Relaxed structures from a DFT study of Ru substituting for Al at the coincidence interface of Al3Sc(111) with N-terminated WC-type TaN(0001)

They can include metastable forms and reference structures, such as a clean host or a free molecule. Learned potentials proposed many of the starting structures, and made any amorphous part.

A periodic cell (Al53N48RuSc18Ta36), relaxed in r2SCAN with the first 36 atoms held:
156
Lattice="8.6688 5.0049 0 -8.6688 5.0049 0 -2.8896 1.6683 22.9648" pbc="T T T"
Ta -2.89 1.668 19.296
Ta -7.229 4.173 19.303
Ta -4.33 4.173 19.303
Ta -1.45 4.173 19.303
Ta 1.45 4.173 19.303
Ta -8.669 6.667 19.303
Ta -5.779 6.673 19.296
Ta -2.89 6.667 19.303
Ta 0 6.673 19.296
Ta 2.89 6.667 19.303
Ta -4.339 9.178 19.303
Ta -1.44 9.178 19.303
N -5.779 3.336 20.667
N -2.89 3.285 20.737
N 0 3.336 20.667
N -10.158 5.864 20.737
N -7.18 5.864 20.737
N -4.378 5.864 20.737
N -1.401 5.864 20.737
N 1.401 5.864 20.737
N 4.379 5.864 20.737
N -5.779 8.29 20.737
N -2.89 8.341 20.667
N 0 8.29 20.737
Al -4.363 2.518 21.874
Al -1.417 2.518 21.874
Al -5.779 4.972 21.874
Al 0 4.972 21.874
Al -7.252 7.523 21.874
Al -4.307 7.523 21.874
Al -1.473 7.523 21.874
Al 1.473 7.523 21.874
Al -2.89 9.977 21.874
Sc -8.669 5.004 22.115
Sc -2.89 5.004 22.115
Sc 2.89 5.004 22.115
Sc -2.89 1.672 1.325
Sc -5.782 6.671 1.322
Sc -0.005 6.665 1.324
Al 0.002 1.636 1.433
Al -4.318 4.183 1.438
Al -1.469 4.184 1.437
Al 1.472 4.184 1.434
Al 4.314 4.185 1.433
Al -2.892 6.645 1.434
Al 2.89 6.65 1.436
Al -1.427 9.185 1.437
Al 1.419 9.185 1.43
Al -4.323 2.507 3.779
Al -1.459 2.499 3.787
Al 1.455 2.495 3.763
Al -5.777 5.006 3.772
Sc -2.888 5.002 3.787
Al -0.003 5.016 3.788
Sc 2.896 5.009 3.781
Al 5.781 5.008 3.768
Al -4.336 7.501 3.77
Al -1.442 7.494 3.781
Al 1.442 7.503 3.766
Sc -0.002 10.002 3.781
Sc 0.024 3.321 6.127
Al 2.885 3.335 6.142
Al -7.225 5.843 6.141
Al -4.347 5.844 6.135
Al 1.44 5.844 6.138
Al 7.214 5.839 6.138
Al 4.352 5.862 6.129
Al -0.013 8.316 6.127
Sc -5.778 3.348 6.169
Sc -2.898 8.336 6.167
Al -2.836 3.384 6.253
Al -1.458 5.766 6.254
Al -0.076 1.808 8.549
Al 4.355 4.14 8.518
Al -7.182 4.169 8.522
Al -4.242 4.18 8.507
Al 1.287 4.169 8.547
Al -2.848 6.594 8.51
Sc 5.75 6.647 8.515
Sc -5.795 6.685 8.508
Sc 0.012 6.714 8.514
Al 2.884 6.705 8.525
Al -1.471 9.168 8.522
Ru -1.451 4.174 8.585
Al -1.475 2.535 10.842
Sc -8.665 5.015 10.779
Sc -2.866 4.992 10.777
Al -0.043 5.016 10.841
Sc 2.881 4.997 10.779
Al 1.501 2.472 10.931
Al -5.763 5.052 10.911
Al 5.788 5.086 10.929
Al -4.367 7.47 10.91
Al -1.401 7.487 10.925
Al 1.38 7.462 10.928
Al 4.376 7.481 10.926
N 0.01 3.332 12.007
N -2.891 8.348 11.999
N 2.885 8.34 12
N -2.889 3.298 12.098
N 1.412 5.85 12.103
N -10.138 5.865 12.103
N -7.191 5.854 12.11
N -4.363 5.857 12.109
N -1.409 5.859 12.097
N 4.361 5.852 12.112
N -5.775 8.308 12.111
N 0.002 8.313 12.113
Ta -2.886 1.669 13.515
Ta -7.224 4.172 13.499
Ta -4.331 4.172 13.495
Ta -1.443 4.171 13.489
Ta 1.446 4.173 13.495
Ta -8.669 6.671 13.494
Ta -5.776 6.673 13.519
Ta -2.888 6.67 13.495
Ta 0.002 6.671 13.515
Ta 2.89 6.669 13.496
Ta -4.335 9.176 13.499
Ta -1.441 9.178 13.496
N -5.778 3.336 14.949
N 0.001 3.337 14.946
N -2.888 8.341 14.949
N -2.888 3.342 14.953
N -10.108 5.836 14.956
N -7.227 5.836 14.958
N -4.328 5.836 14.955
N -1.448 5.836 14.953
N 1.45 5.836 14.957
N 4.331 5.836 14.957
N -5.778 8.347 14.959
N 0.001 8.347 14.957
Ta -2.889 1.668 16.404
Ta -7.223 4.17 16.401
Ta -4.334 4.17 16.399
Ta -1.444 4.17 16.398
Ta 1.445 4.17 16.399
Ta -8.668 6.673 16.399
Ta -5.779 6.673 16.405
Ta -2.889 6.673 16.399
Ta 0 6.673 16.404
Ta 2.89 6.673 16.4
Ta -4.333 9.175 16.401
Ta -1.444 9.175 16.4
N -5.779 3.336 17.845
N -2.889 3.34 17.849
N 0 3.336 17.845
N -10.111 5.837 17.85
N -4.331 5.837 17.85
N -1.447 5.837 17.849
N 1.448 5.837 17.85
N 4.332 5.837 17.85
N -2.889 8.341 17.845
N 0 8.344 17.85
N -7.227 5.837 17.85
N -5.779 8.344 17.85

A periodic cell (Al53N48RuSc18Ta36), relaxed in r2SCAN with the first 36 atoms held:
156
Lattice="8.6688 5.0049 0 -8.6688 5.0049 0 -2.8896 1.6683 22.9648" pbc="T T T"
Ta -2.89 1.668 19.296
Ta -7.229 4.173 19.303
Ta -4.33 4.173 19.303
Ta -1.45 4.173 19.303
Ta 1.45 4.173 19.303
Ta -8.669 6.667 19.303
Ta -5.779 6.673 19.296
Ta -2.89 6.667 19.303
Ta 0 6.673 19.296
Ta 2.89 6.667 19.303
Ta -4.339 9.178 19.303
Ta -1.44 9.178 19.303
N -5.779 3.336 20.667
N -2.89 3.285 20.737
N 0 3.336 20.667
N -10.158 5.864 20.737
N -7.18 5.864 20.737
N -4.378 5.864 20.737
N -1.401 5.864 20.737
N 1.401 5.864 20.737
N 4.379 5.864 20.737
N -5.779 8.29 20.737
N -2.89 8.341 20.667
N 0 8.29 20.737
Al -4.363 2.518 21.874
Al -1.417 2.518 21.874
Al -5.779 4.972 21.874
Al 0 4.972 21.874
Al -7.252 7.523 21.874
Al -4.307 7.523 21.874
Al -1.473 7.523 21.874
Al 1.473 7.523 21.874
Al -2.89 9.977 21.874
Sc -8.669 5.004 22.115
Sc -2.89 5.004 22.115
Sc 2.89 5.004 22.115
Sc -2.869 1.66 1.315
Sc -5.766 6.664 1.31
Sc 0.015 6.657 1.314
Al 0.018 1.626 1.414
Al -7.233 4.175 1.414
Al -4.295 4.174 1.412
Al -1.455 4.177 1.418
Al 1.49 4.176 1.412
Al 4.327 4.176 1.415
Al -2.873 6.633 1.41
Al 2.908 6.637 1.412
Al -1.404 9.179 1.411
Al -4.302 2.484 3.74
Al -1.421 2.486 3.744
Al 1.474 2.484 3.74
Al -5.751 4.994 3.732
Sc -2.872 4.993 3.742
Al 0.025 4.991 3.745
Sc 2.925 5.001 3.741
Al 5.801 4.995 3.738
Al -4.312 7.486 3.732
Al -1.415 7.488 3.74
Al 1.464 7.493 3.734
Sc 0.021 9.979 3.741
Sc -5.75 3.319 6.126
Al -2.871 3.308 6.091
Al 2.941 3.289 6.051
Al -7.157 5.818 6.052
Al -4.309 5.823 6.11
Al -1.412 5.837 6.089
Al 1.457 5.848 6.063
Al 4.364 5.821 6.131
Al 7.223 5.822 6.066
Sc -2.861 8.326 6.126
Al 0.028 8.323 6.129
Sc 0.033 3.317 6.15
Al 0.056 1.395 8.229
Al 1.709 4.26 8.231
Al -1.586 4.252 8.334
Sc -2.809 1.67 8.503
Al -4.345 4.157 8.494
Al 4.417 4.166 8.527
Sc 0.039 6.604 8.502
Sc -5.762 6.667 8.471
Al -2.882 6.69 8.493
Al 2.956 6.681 8.528
Al -1.416 9.115 8.523
Al 1.492 9.109 8.527
Ru 0.106 3.275 9.698
Sc 2.741 4.829 10.776
Sc -2.902 5.012 10.761
Sc -8.591 5.222 10.776
Al 5.738 5.061 10.934
Al 4.335 7.432 10.925
Al -1.378 7.543 10.925
Al 1.378 7.514 10.933
Al -5.809 5.078 10.989
Al -4.414 7.498 10.988
Al -1.613 2.451 11.064
Al -0.039 5.175 11.064
N 2.884 8.328 11.991
N -2.88 8.353 11.989
N -2.933 3.321 12.125
N -0.057 3.369 12.084
N 4.329 5.842 12.092
N -4.364 5.857 12.112
N -1.452 5.884 12.125
N 1.414 5.866 12.124
N -0.005 8.345 12.092
N -1.483 10.858 12.124
N -7.177 5.805 12.176
N -5.726 8.318 12.177
Ta -4.342 4.172 13.511
Ta -1.461 4.18 13.512
Ta 1.443 4.152 13.48
Ta -8.654 6.685 13.48
Ta -5.789 6.679 13.514
Ta -2.894 6.68 13.51
Ta -0.007 6.688 13.538
Ta 2.88 6.664 13.503
Ta 5.763 6.672 13.538
Ta -4.333 9.183 13.512
Ta -1.442 9.189 13.502
Ta 1.439 9.172 13.512
N -0.003 3.339 14.948
N -2.899 3.341 14.972
N -10.112 5.841 14.966
N -7.229 5.836 14.966
N -4.333 5.838 14.97
N -1.453 5.845 14.972
N 1.444 5.837 14.966
N 4.322 5.84 14.97
N -5.779 8.348 14.966
N -2.888 8.345 14.964
N 2.888 8.339 14.964
N -0.007 8.352 14.97
Ta -2.892 1.669 16.411
Ta -7.226 4.172 16.406
Ta -4.338 4.172 16.407
Ta -1.447 4.172 16.405
Ta 1.442 4.171 16.398
Ta -8.671 6.675 16.398
Ta -5.781 6.674 16.406
Ta -2.892 6.676 16.407
Ta -0.002 6.675 16.411
Ta 2.886 6.674 16.405
Ta -4.336 9.177 16.406
Ta -1.448 9.179 16.405
N -0.001 3.337 17.847
N -5.781 3.336 17.85
N -2.891 3.34 17.855
N -10.111 5.839 17.854
N -7.229 5.839 17.854
N -4.333 5.838 17.855
N -1.449 5.838 17.855
N 1.446 5.837 17.854
N 4.33 5.838 17.855
N -5.781 8.345 17.854
N -2.89 8.343 17.85
N -0.001 8.345 17.855

A slab (Al53N48RuSc18Ta36), relaxed in r2SCAN with the first 36 atoms held:
156
Lattice="8.6688 5.0049 0 -8.6688 5.0049 0 0 0 34.59" pbc="T T F"
Ta 0 1.662 13.432
Ta -7.229 4.173 13.432
Ta -4.33 4.173 13.432
Ta -1.45 4.173 13.432
Ta 1.45 4.173 13.432
Ta 4.33 4.173 13.432
Ta 7.229 4.173 13.432
Ta -5.779 6.672 13.426
Ta -2.89 6.667 13.432
Ta 0 6.672 13.426
Ta 2.89 6.667 13.432
Ta 5.779 6.672 13.426
N -5.779 3.336 14.796
N 0 3.336 14.796
N 5.779 3.336 14.796
N -1.489 0.859 14.867
N 1.489 0.859 14.867
N -2.89 3.285 14.867
N 2.89 3.285 14.867
N -4.378 5.864 14.867
N -1.401 5.864 14.867
N 1.401 5.864 14.867
N 4.379 5.864 14.867
N 0 8.29 14.867
Al -4.363 2.518 16.003
Al -1.417 2.518 16.003
Al 1.417 2.518 16.003
Al 4.362 2.518 16.003
Al -5.779 4.972 16.003
Al 0 4.972 16.003
Al 5.779 4.972 16.003
Al -1.473 7.523 16.003
Al 1.473 7.523 16.003
Sc 0 -0.001 16.244
Sc -2.89 5.004 16.244
Sc 2.89 5.004 16.244
N -1.448 0.842 6.5
N 1.441 0.842 6.5
N -5.783 3.344 6.499
N -2.893 3.344 6.5
N -0.004 3.344 6.499
N 2.886 3.344 6.499
N 5.776 3.344 6.499
N -4.338 5.847 6.5
N -1.448 5.847 6.499
N 1.441 5.847 6.5
N 4.331 5.847 6.5
N -0.004 8.349 6.499
Ta -2.889 1.667 7.559
Ta 0.001 1.667 7.557
Ta -7.223 4.169 7.557
Ta -4.333 4.169 7.557
Ta -1.444 4.169 7.557
Ta 1.446 4.169 7.557
Ta 4.335 4.169 7.557
Ta -5.778 6.672 7.559
Ta -2.889 6.672 7.557
Ta 0.001 6.672 7.559
Ta 2.891 6.672 7.557
Ta -1.444 9.174 7.557
N -2.889 3.334 9.135
N 0.001 3.334 9.134
N 2.891 3.334 9.135
N -7.223 5.837 9.135
N -4.333 5.837 9.135
N -1.444 5.837 9.135
N 1.446 5.837 9.135
N 4.335 5.837 9.135
N 7.225 5.837 9.135
N -2.889 8.339 9.134
N 0.001 8.339 9.135
N 2.891 8.339 9.134
Ta -2.89 1.668 10.535
Ta 0 1.668 10.534
Ta 2.89 1.667 10.535
Ta -7.224 4.17 10.534
Ta -4.334 4.17 10.534
Ta -1.445 4.17 10.534
Ta 1.445 4.17 10.534
Ta 4.335 4.17 10.534
Ta 7.224 4.17 10.534
Ta -2.889 6.673 10.534
Ta 0 6.672 10.535
Ta 2.89 6.673 10.534
N -1.442 0.832 11.996
N -5.779 3.336 11.99
N -2.889 3.338 11.996
N 0 3.336 11.99
N 2.89 3.338 11.996
N -7.226 5.837 11.996
N -4.332 5.837 11.996
N -1.447 5.837 11.996
N 1.448 5.837 11.996
N 4.332 5.837 11.995
N -2.889 8.341 11.99
N 0 8.343 11.996
Sc -5.776 3.338 18.418
Sc 0.004 3.334 18.414
Sc -2.889 8.334 18.418
Al -2.886 3.296 18.522
Al 2.891 3.299 18.521
Al -7.194 5.855 18.522
Al -4.354 5.85 18.533
Al -1.411 5.854 18.524
Al 1.424 5.854 18.527
Al 4.362 5.851 18.527
Al 7.201 5.85 18.527
Al 0.002 8.309 18.524
Al 0.002 1.672 20.857
Al -7.213 4.174 20.86
Al -4.346 4.165 20.875
Al -1.434 4.164 20.853
Al 1.445 4.167 20.855
Al 4.337 4.157 20.859
Sc -5.777 6.67 20.872
Al -2.892 6.685 20.876
Sc 0.009 6.681 20.867
Al 2.895 6.678 20.855
Sc 5.776 6.661 20.869
Al -1.447 9.169 20.854
Sc 0.006 0.007 23.22
Al -1.444 2.504 23.223
Al 1.435 2.507 23.216
Sc -2.873 4.995 23.212
Al 0 5.004 23.225
Sc 2.889 4.997 23.22
Al 5.772 4.974 23.224
Al -1.44 7.51 23.227
Al 1.468 7.528 23.224
Al 4.333 7.5 23.226
Al -5.732 5.048 23.335
Al -4.349 7.442 23.336
Sc -0.006 3.342 25.538
Al -1.397 0.826 25.604
Al 2.927 3.271 25.596
Sc 5.799 3.351 25.59
Al -2.939 3.46 25.625
Al -7.145 5.842 25.594
Al -1.576 5.822 25.625
Al 1.475 5.802 25.602
Al 4.308 5.811 25.614
Ru -4.365 5.858 25.611
Sc 2.887 8.319 25.59
Al 0.012 8.378 25.613
Sc -2.874 1.67 27.874
Al -4.284 4.223 27.947
Al -2.908 6.604 27.947
Sc -5.748 6.655 27.92
Sc 0.004 6.657 27.875
Al 0.007 1.637 28.009
Al -1.428 4.161 28.028
Al 1.475 4.179 28.003
Al 4.323 4.22 28.096
Al 2.902 6.638 28.059
Al -1.412 9.183 28.059
Al 1.398 9.163 28.103

A slab (Al53N48RuSc18Ta36), relaxed in r2SCAN with the first 36 atoms held:
156
Lattice="8.6688 5.0049 0 -8.6688 5.0049 0 0 0 34.59" pbc="T T F"
Ta 0 1.662 13.432
Ta -7.229 4.173 13.432
Ta -4.33 4.173 13.432
Ta -1.45 4.173 13.432
Ta 1.45 4.173 13.432
Ta 4.33 4.173 13.432
Ta 7.229 4.173 13.432
Ta -5.779 6.672 13.426
Ta -2.89 6.667 13.432
Ta 0 6.672 13.426
Ta 2.89 6.667 13.432
Ta 5.779 6.672 13.426
N -5.779 3.336 14.796
N 0 3.336 14.796
N 5.779 3.336 14.796
N -1.489 0.859 14.867
N 1.489 0.859 14.867
N -2.89 3.285 14.867
N 2.89 3.285 14.867
N -4.378 5.864 14.867
N -1.401 5.864 14.867
N 1.401 5.864 14.867
N 4.379 5.864 14.867
N 0 8.29 14.867
Al -4.363 2.518 16.003
Al -1.417 2.518 16.003
Al 1.417 2.518 16.003
Al 4.362 2.518 16.003
Al -5.779 4.972 16.003
Al 0 4.972 16.003
Al 5.779 4.972 16.003
Al -1.473 7.523 16.003
Al 1.473 7.523 16.003
Sc 0 -0.001 16.244
Sc -2.89 5.004 16.244
Sc 2.89 5.004 16.244
N -1.448 0.842 6.5
N 1.442 0.842 6.5
N -5.783 3.344 6.499
N -2.893 3.344 6.5
N -0.003 3.344 6.499
N 2.886 3.344 6.5
N 5.776 3.344 6.499
N -4.338 5.847 6.5
N -1.448 5.847 6.5
N 1.441 5.847 6.5
N 4.331 5.847 6.5
N -0.004 8.349 6.5
Ta -2.889 1.667 7.559
Ta 0.001 1.667 7.557
Ta -4.333 4.169 7.557
Ta -1.444 4.169 7.557
Ta 1.446 4.169 7.557
Ta 4.335 4.169 7.557
Ta -5.778 6.672 7.559
Ta -2.889 6.672 7.557
Ta 0.001 6.672 7.559
Ta 2.891 6.672 7.557
Ta -1.444 9.174 7.557
Ta 1.446 9.174 7.557
N -2.889 3.334 9.135
N 0.001 3.334 9.134
N 2.891 3.334 9.135
N -7.223 5.837 9.135
N -4.333 5.837 9.135
N -1.444 5.837 9.135
N 1.446 5.837 9.135
N 4.335 5.837 9.135
N 7.225 5.837 9.135
N -2.888 8.339 9.134
N 0.001 8.339 9.135
N 2.891 8.339 9.134
Ta -2.89 1.667 10.535
Ta 0 1.668 10.534
Ta 2.89 1.667 10.535
Ta -7.224 4.17 10.534
Ta -4.334 4.17 10.534
Ta -1.445 4.17 10.534
Ta 1.445 4.17 10.534
Ta 4.335 4.17 10.534
Ta 7.224 4.17 10.534
Ta -2.889 6.673 10.534
Ta 0 6.672 10.535
Ta 2.89 6.673 10.534
N -1.442 0.832 11.996
N -5.779 3.336 11.99
N -2.89 3.338 11.996
N 0 3.336 11.991
N 2.89 3.338 11.996
N -7.226 5.837 11.996
N -4.332 5.837 11.995
N -1.447 5.837 11.996
N 1.448 5.837 11.996
N 4.332 5.837 11.995
N -2.889 8.341 11.99
N 0 8.343 11.996
Sc 0.001 3.335 18.42
Sc 5.778 3.338 18.416
Sc 2.886 8.34 18.417
Al -1.472 0.849 18.526
Al 1.468 0.849 18.525
Al -2.892 3.304 18.523
Al 2.888 3.304 18.522
Al -4.358 5.853 18.527
Al -1.421 5.855 18.526
Al 1.419 5.855 18.526
Al 4.355 5.854 18.53
Al -0.003 8.312 18.527
Sc -2.893 1.67 20.869
Al -0.002 1.672 20.862
Sc 2.888 1.669 20.863
Al -7.221 4.17 20.861
Al -4.344 4.168 20.855
Al -1.441 4.169 20.857
Al 1.441 4.171 20.86
Al 4.337 4.169 20.86
Al 7.217 4.169 20.862
Al -2.89 6.685 20.856
Sc -0.003 6.674 20.869
Al 2.889 6.682 20.865
Al -4.338 2.509 23.235
Al -1.454 2.5 23.233
Al 1.444 2.504 23.223
Al 4.338 2.512 23.229
Al -5.785 4.997 23.229
Sc -2.895 5.01 23.214
Al -0.002 5.018 23.236
Sc 2.891 5.016 23.237
Al 5.777 4.997 23.238
Sc 8.662 5 23.238
Al -1.452 7.508 23.235
Al 1.451 7.514 23.236
Sc -5.775 3.35 25.588
Sc 0.002 3.336 25.571
Al -2.858 3.38 25.65
Al 2.904 3.376 25.63
Al -7.25 5.809 25.631
Al -4.327 5.836 25.583
Al 1.492 5.838 25.629
Al 4.329 5.842 25.642
Al 7.249 5.8 25.63
Sc -2.898 8.333 25.588
Al -0.005 8.348 25.641
Al -1.465 5.788 25.652
Ru -1.358 4.12 27.703
Sc -5.735 6.648 27.902
Sc -2.85 1.687 27.962
Al 0.007 1.7 28.02
Al -4.148 4.195 27.974
Al 1.422 4.152 28.019
Al -2.818 6.505 27.976
Sc 0.004 6.63 27.961
Al -7.262 4.198 28.086
Al 4.292 4.189 28.083
Al 2.917 6.657 28.088
Al -1.418 9.159 28.087
